Calculations on a surface Y atom (bonded to 5 O, and to F of the adsorbate; 1.2 Å below the adsorbate-free surface's top heavy atom) beside reacted hexafluoroacetylacetone (enol) (split into C5HF6O2 (on Y) and H (on O)) on bare (111) slab of bixbyite-phase Y2O3 (surface concentration Γ = 0.52 nm⁻²) with HSE06 ΔSCF on r2SCAN+rVV10 geometries (remark: its lab check passed, but had no case like this; its calibration, in a metal, may not carry over; other products may be lower; less sure for a transition metal in a compound) yield an Y 3d5/2 binding energy (referenced to the vacuum level of the adsorbate-free surface, calibrated to one measured line) of 161.11 eV.